First-principles data

otherwise H-passivated Ge(001)-2×1 surface, reaction NH3(g) → NH2* + H* (dissociative adsorption; NH2 goes to the Ge atom and H to the Sn atom) at the two atoms of one dimer (bare Ge and bare Sn), 2.56 nm² supercell by rev-vdW-DF2//r2SCAN+rVV10 (remark: not checked against measurements) => adsorption energy prior to reaction, negative for binding -0.98 eV, energy of the product relative to the separated reactants -0.37 eV
α-cristobalite SiO2(101) with 4.9 Cl per nm², etch step (*O)2SiCl2 + HF(g) → (*O)SiCl2F + *OH (HF breaking the Si-O back bond; once the site has reacted with 1 HCl), 1.63 nm² cell by r2SCAN+rVV10 (remark: not checked against measurements) => pre-reaction adsorption energy (negative = favorable) -0.28 eV, E(product) − E(separated reactants) 0.19 eV, net energy change from non-interacting reactants to product at the preferred site among those tested -0.64 eV
β-Si3N4(0001) with 6.0 NH2 and 6.0 NH per nm², reaction N-H* + Sn(iPr)(NMe2)3 → N-Sn(iPr)(NMe2)2* + HNMe2 (first ligand exchange), 1.50 nm² cell by HSE06-D3(BJ)//r2SCAN+rVV10 (remark: not checked against measurements) => adsorption energy prior to reaction (negative values indicate binding) -0.97 eV, reaction energy after byproduct desorption, relative to the separated reactants -0.75 eV, reaction energy from separated reactants to separated products at the most favorable site found -0.84 eV, ΔE (separated reactants → adsorbed products, before desorption) -0.18 eV
hydroxylated monoclinic ZrO2(-111), with 2.3 terminal OH, 2.3 bridging OH and 2.3 H2O per nm², reaction O-H* + ZrCp(NMe2)3 → O-Zr(C5H5)(NMe2)2* + HNMe2 (first ligand exchange), 1.33 nm² cell by RPBE//r2SCAN+rVV10 (remark: not checked against measurements) => adsorption energy prior to reaction, negative for binding 0.57 eV, net reaction energy including product desorption, from separated reactants to separated products -0.29 eV, reaction energy at the most stable site found, from separated reactants to separated products -0.14 eV, reaction energy ΔE, separated reactants → adsorbed products (before desorption) 1.01 eV